Simulation summary

Formula & Space group & System & Functional & Remark & Result \\
\hline
triclinic AgC3N2H6S & No. 2 & hole carriers & r2SCAN+SOC & - & Seebeck coefficient α for a doping density of 1e+18/cm³ at 900 K 802 uV/K; Seebeck coefficient α for a doping density of 1e+19/cm³ at 900 K 603 uV/K; Seebeck coefficient α for a doping density of 1e+20/cm³ at 900 K 405 uV/K; Seebeck coefficient α for a doping density of 1e+21/cm³ at 900 K 206 uV/K \\
hexagonal ErH3 & - & electron carriers & HSE06 & - & Seebeck coefficient α for a doping density of 1e+18/cm³ at 900 K 8 uV/K; Seebeck coefficient α for a doping density of 1e+19/cm³ at 900 K -83 uV/K; Seebeck coefficient α for a doping density of 1e+20/cm³ at 900 K -138 uV/K \\
orthorhombic AgSSrTe2Y & No. 63 & electron carriers & r2SCAN+SOC & The undoped crystal's own electrons and holes change the coefficient by 10 μV/K or more up to 10¹⁸ per cm³ at 900 K, and the second set's often at heavier doping and lower temperature too. Those values hang on the gap, and on giving electrons and holes the same relaxation time. r2SCAN usually makes a gap too narrow. HSE06 gives these bands a gap of 1.39 eV & Seebeck coefficient α for a doping density of 1e+18/cm³ at 900 K -568 uV/K; Seebeck coefficient α for a doping density of 1e+19/cm³ at 900 K -382 uV/K; Seebeck coefficient α for a doping density of 1e+20/cm³ at 900 K -198 uV/K; Seebeck coefficient α for a doping density of 1e+21/cm³ at 900 K -70 uV/K \\
tetragonal As2Ni4Sb2Zr3 & No. 121 & electron carriers & r2SCAN+SOC & The undoped crystal's own electrons and holes change the coefficient by 10 μV/K or more up to 10¹⁸ per cm³ at 600 K and up to 10¹⁹ at 900 K, and the second set's often at heavier doping and lower temperature too. Those values hang on the gap, and on giving electrons and holes the same relaxation time. r2SCAN usually makes a gap too narrow. HSE06 gives these bands a gap of 0.75 eV & Seebeck coefficient α for a doping density of 1e+18/cm³ at 900 K -208 uV/K; Seebeck coefficient α for a doping density of 1e+19/cm³ at 900 K -366 uV/K; Seebeck coefficient α for a doping density of 1e+20/cm³ at 900 K -314 uV/K; Seebeck coefficient α for a doping density of 1e+21/cm³ at 900 K -151 uV/K \\
hexagonal CaGeZn & No. 187 & hole carriers & r2SCAN+SOC & The undoped crystal's own electrons and holes change the coefficient by 10 μV/K or more up to 10²¹ per cm³ at 300 K, up to 10²¹ at 600 K and up to 10²¹ at 900 K, and the second set's often at heavier doping and lower temperature too. Those values, of which some even have their sign reversed, hang on the overlap, and on giving electrons and holes the same relaxation time. r2SCAN can close a real gap. HSE06 gives these bands no gap & Seebeck coefficient α for a doping density of 1e+18/cm³ at 900 K 3 uV/K; Seebeck coefficient α for a doping density of 1e+19/cm³ at 900 K 3 uV/K; Seebeck coefficient α for a doping density of 1e+20/cm³ at 900 K 4 uV/K; Seebeck coefficient α for a doping density of 1e+21/cm³ at 900 K 20 uV/K \\
orthorhombic GeSe2Sr & No. 26 & electron carriers & r2SCAN+SOC & The undoped crystal's own electrons and holes change the coefficient by 10 μV/K or more up to 10¹⁸ per cm³ at 900 K, and the second set's often at heavier doping and lower temperature too. Those values hang on the gap, and on giving electrons and holes the same relaxation time. r2SCAN usually makes a gap too narrow. HSE06 gives these bands a gap of 1.07 eV & Seebeck coefficient α for a doping density of 1e+18/cm³ at 900 K -474 uV/K; Seebeck coefficient α for a doping density of 1e+19/cm³ at 900 K -328 uV/K; Seebeck coefficient α for a doping density of 1e+20/cm³ at 900 K -154 uV/K \\
RhSeF & P3m1 & holes & r2SCAN+SOC & The undoped crystal's own electrons and holes change the coefficient by 10 μV/K or more up to 10¹⁸ per cm³ at 900 K, and the second set's often at heavier doping and lower temperature too. Those values hang on the gap, and on giving electrons and holes the same relaxation time. r2SCAN usually makes a gap too narrow. HSE06 gives these bands a gap of 1.67 eV & Seebeck coefficient α for a doping density of 1e+18/cm³ at 900 K 460 uV/K; Seebeck coefficient α for a doping density of 1e+19/cm³ at 900 K 448 uV/K; Seebeck coefficient α for a doping density of 1e+20/cm³ at 900 K 260 uV/K; Seebeck coefficient α for a doping density of 1e+21/cm³ at 900 K 118 uV/K \\
trigonal Bi2Mg4O9 & No. 165 & hole carriers & r2SCAN+SOC & The holes are so heavy that they may hop rather than move in bands, which the calculation assumes & Seebeck coefficient α for a doping density of 1e+18/cm³ at 900 K 876 uV/K; Seebeck coefficient α for a doping density of 1e+19/cm³ at 900 K 678 uV/K; Seebeck coefficient α for a doping density of 1e+20/cm³ at 900 K 480 uV/K; Seebeck coefficient α for a doping density of 1e+21/cm³ at 900 K 283 uV/K \\
hexagonal FLaSe & No. 194 & electron carriers & r2SCAN+SOC & - & Seebeck coefficient α for a doping density of 1e+18/cm³ at 900 K -543 uV/K; Seebeck coefficient α for a doping density of 1e+19/cm³ at 900 K -347 uV/K; Seebeck coefficient α for a doping density of 1e+20/cm³ at 900 K -167 uV/K; Seebeck coefficient α for a doping density of 1e+21/cm³ at 900 K -70 uV/K \\
orthorhombic Ba4InO8Sb & No. 65 & electron carriers & r2SCAN+SOC & - & Seebeck coefficient α for a doping density of 1e+18/cm³ at 900 K -528 uV/K; Seebeck coefficient α for a doping density of 1e+19/cm³ at 900 K -331 uV/K; Seebeck coefficient α for a doping density of 1e+20/cm³ at 900 K -153 uV/K \\
cubic S4Sc2Zn & No. 227 & hole carriers & r2SCAN+SOC & The undoped crystal's own electrons and holes change the coefficient by 10 μV/K or more up to 10¹⁸ per cm³ at 900 K, and the second set's often at heavier doping and lower temperature too. Those values hang on the gap, and on giving electrons and holes the same relaxation time. r2SCAN usually makes a gap too narrow. HSE06 gives these bands a gap of 1.53 eV & Seebeck coefficient α for a doping density of 1e+18/cm³ at 900 K 542 uV/K; Seebeck coefficient α for a doping density of 1e+19/cm³ at 900 K 509 uV/K; Seebeck coefficient α for a doping density of 1e+20/cm³ at 900 K 316 uV/K; Seebeck coefficient α for a doping density of 1e+21/cm³ at 900 K 140 uV/K \\
half-Heusler IrSbTi & - & hole carriers & r2SCAN+SOC & The undoped crystal's own electrons and holes change the coefficient by 10 μV/K or more up to 10¹⁹ per cm³ at 900 K, and the second set's often at heavier doping and lower temperature too. Those values hang on the gap, and on giving electrons and holes the same relaxation time. HSE06 gives these bands a gap of 1.59 eV & Seebeck coefficient α for a doping density of 1e+18/cm³ at 900 K 284 uV/K; Seebeck coefficient α for a doping density of 1e+19/cm³ at 900 K 534 uV/K; Seebeck coefficient α for a doping density of 1e+20/cm³ at 900 K 354 uV/K; Seebeck coefficient α for a doping density of 1e+21/cm³ at 900 K 184 uV/K \\
hexagonal Li2Pd & No. 191 & hole carriers & r2SCAN+SOC & The undoped crystal's own electrons and holes change the coefficient by 10 μV/K or more up to 10²¹ per cm³ at 300 K, up to 10²¹ at 600 K and up to 10²¹ at 900 K, and the second set's often at heavier doping and lower temperature too. Those values, of which some even have their sign reversed, hang on the overlap, and on giving electrons and holes the same relaxation time. HSE06 gives these bands no gap & Seebeck coefficient α for a doping density of 1e+18/cm³ at 900 K -10 uV/K; Seebeck coefficient α for a doping density of 1e+19/cm³ at 900 K -10 uV/K; Seebeck coefficient α for a doping density of 1e+20/cm³ at 900 K -10 uV/K; Seebeck coefficient α for a doping density of 1e+21/cm³ at 900 K -11 uV/K \\
thortveitite-type O7P2Zn2 & - & electron carriers & r2SCAN+SOC & - & Seebeck coefficient α for a doping density of 1e+18/cm³ at 900 K -530 uV/K; Seebeck coefficient α for a doping density of 1e+19/cm³ at 900 K -333 uV/K; Seebeck coefficient α for a doping density of 1e+20/cm³ at 900 K -152 uV/K \\
monoclinic BiGaO5Zr & No. 15 & electron carriers & HSE06+SOC & - & Seebeck coefficient α for a doping density of 1e+18/cm³ at 900 K -738 uV/K; Seebeck coefficient α for a doping density of 1e+19/cm³ at 900 K -540 uV/K; Seebeck coefficient α for a doping density of 1e+20/cm³ at 900 K -342 uV/K; Seebeck coefficient α for a doping density of 1e+21/cm³ at 900 K -150 uV/K \\
hexagonal K3O7ScSi2 & No. 194 & hole carriers & r2SCAN+SOC & - & Seebeck coefficient α for a doping density of 1e+18/cm³ at 900 K 763 uV/K; Seebeck coefficient α for a doping density of 1e+19/cm³ at 900 K 565 uV/K; Seebeck coefficient α for a doping density of 1e+20/cm³ at 900 K 368 uV/K; Seebeck coefficient α for a doping density of 1e+21/cm³ at 900 K 187 uV/K \\